* Si(001)-2×1 with all other surface sites capped by H, band of the wag of SiH2 bonded to Cl and Sn (one mode per cell) at the reacting site after the step SiH2Cl2(g) → SiH2Cl* + Cl* (at the two atoms of one dimer (bare Si and bare Sn)), 2.4 nm² cell: DFT-PBEsol (remark: the product may have lower forms) vibrational frequency in the harmonic approximation 742 cm-1
* bare α-quartz SiO2(0001), closed by siloxane bridges, gain peak (mostly the symmetric C-H stretch of CH3 bonded to N) in the infrared difference spectrum (after less before, reacting groups only, field normal to the surface, 20 cm-1 line width) of the step Hf(NEtMe)4 → Hf(NEtMe)3* + NEtMe*, 1.4 nm² cell: r2SCAN+rVV10 (remark: such values missed their lab check in r2SCAN+rVV10; the product may have lower forms) vibrational frequency in the harmonic approximation 2925 cm-1